Compound & Symmetry & Functional & Remark & Computed electronic band gap [eV] \\
\hline
BaYbFe4O7 & I-4 & hybrid DFT (HSE06) & 4f levels left out & 0.94 \\